Simulation summary

Q: What does HSE give for the (110) surface of Mg5AgIn4 in P4/mmm (4.6 Å film)?
A: The computed band gap is 0.0 eV.

Task: estimate the GGA-PBEsol result for a (100)-oriented MgTaGe surface in P4/nmm, tetragonal (11.9 Å thick film).
Answer: density of states within about 0.2 eV of the Fermi level 0.565 states/eV per atom

Q: What does SevenNet-l3i5+D3(BJ) (machine-learned potential) give for N_P (site 2 of 2) in GaAl5P3Sb3 in Pmm2, orthorhombic (1/6 substitution)?
A: The substitution energy is -0.1 eV.

Task: estimate the GGA-PBEsol result for a (11-20)-oriented Au2SnSb surface in R-3m, rhombohedral (4.1 Å thick film).
Answer: surface energy 0.7 J/m2